Computed values

| Crystal | Symmetry | System | Functional | Remark | Result |
|---|---|---|---|---|---|
| CdBeTe₂ | Pna2₁ | interstitial fluorine atom | r²SCAN+rVV10 | - | volume that one added F atom takes up 6.8 Å³; change of the cell's net moment with one F atom added 0.00 μB |
| BiInO₄ | Cmmm | interstitial fluorine atom | DFT (r2SCAN) | with one O atom pushed out of its site | volume that one added F atom takes up 13.7 Å³ |
| Ni₇Si₃ | C2/m | interstitial fluorine atom | DFT (r2SCAN) | - | volume that one added F atom takes up 15.3 Å³; change of the cell's net moment with one F atom added 0.00 μB |
| Ga2SiTe | I-42d | interstitial F | r²SCAN+rVV10 | - | volume that one added F atom takes up 5.5 Å³; change of the cell's net moment with one F atom added 0.00 μB |
| CdZn₃Te₄ | P4̄3m | interstitial fluorine atom | r²SCAN+rVV10 | - | volume that one added F atom takes up 1.8 Å³; change of the cell's net moment with one F atom added 0.00 μB |
| Sc₆IrO₁₂ | R3̄ | interstitial fluorine atom | DFT (r2SCAN) | - | volume that one added F atom takes up 9.4 Å³; change of the cell's net moment with one F atom added 1 μB |